Computed values

We ran rev-vdW-DF2 on a two-dimensional crystal of WMoSe3Te (uniaxially strained by +1.5% along a shortest lattice vector, transverse dimensions unchanged) (remark: doubtful) and found that its EA is 4.19 eV.
We ran PW91 on a sheet of Bi2In2SeTe5 (remark: doubtful) and found that its EA is 4.37 eV.
We ran DFT (PBEsol) on a two-dimensional crystal of MgPbO2 (-3% equibiaxial in-plane strain) (remark: doubtful) and found that its EA is 1.28 eV.
When a sheet of MoS2 (on the lattice of MoSe2) is calculated with DFT (PBEsol), the EA is 4.82 eV.
When a two-dimensional crystal of molybdenum ditelluride (MoTe2) is calculated with DFT (PBE), the EA is 3.80 eV.
When a two-dimensional crystal of ordered GeS0.5Se0.5 is calculated with DFT (PBE), the EA is 3.35 eV.
We ran DFT-LDA on a two-dimensional crystal of PbTiBr6 (uniaxially strained by +3.2% along a shortest lattice vector, transverse dimensions unchanged) and found that its EA is 5.40 eV.
When a two-dimensional crystal of TiSn2Se6 (uniaxially strained by +3% along a shortest lattice vector, transverse dimensions unchanged) is calculated with DFT (PBEsol), the EA is 5.82 eV.
When a two-dimensional crystal of boron phosphide (BP) is calculated with PW91, the EA is 4.24 eV.
When a sheet of MgO is calculated with DFT-LDA, the EA is 2.24 eV.
When a two-dimensional crystal of SnCdO2 is calculated with DFT (PBE) (remark: doubtful), the EA is 2.00 eV.
When a two-dimensional crystal of Sc2SbAsSe3Te3 is calculated with DFT (PBEsol) (remark: doubtful), the EA is 4.16 eV.